First-principles data

Q: What does DFT (PBE) give for a (110) slab of β-gallium oxide (d<sub>slab</sub> = 12.0 Å)?
A: The surface energy is 1.33 J/m2.

Task: estimate the DFT (PBE) result for a neutral Ba vacancy in BaNi2P4 in I4/mmm (28-atom cell).
Answer: density of states within about 0.4 eV of the Fermi level 0.431 states/eV per atom